Calculated properties

Q: What does r2SCAN give for an O atom (bonded to 1 In, 1 Ga and 2 Zn; 3.40 Å from the defect) at interstitial H (charge +1; as a hydroxyl; nearest metals In at 2.6 Å, In at 2.7 Å, Zn at 2.8 Å, Zn at 3.0 Å and In at 3.1 Å) in a-InGaZnO4 (low density, 5.53 g/cc) (remark: not checked against measurements; a learned potential made the glass; without the cell's charged background, about 0.2 eV higher per unit of positive charge; with the core hole its sign may differ)?
A: The O 1s XPS binding energy shift (initial-state approximation) referenced to the mean of all O sites in the defect-free film is -0.10 eV and the O 1s BE shift (initial state only, same atom, defective minus pristine) is -0.01 eV.